Simulation summary

Crystal; Space group; Theory; R(450 nm) [%]; R(550 nm) [%]; R(633 nm) [%]; R(650 nm) [%]
Ho₅Tl₃; P6₃/mcm, hexagonal; r2SCAN meta-GGA; 46; 56; 51; 51
ScMoB₄; P6/mmm, hexagonal; r2SCAN meta-GGA; 55; 54; 55; 56
Cu2PtS4; Imma; r2SCAN meta-GGA; 45; 41; 43; 43
Ni₃Zn₄; R-3m, rhombohedral; r2SCAN meta-GGA; 43; 54; 60; 62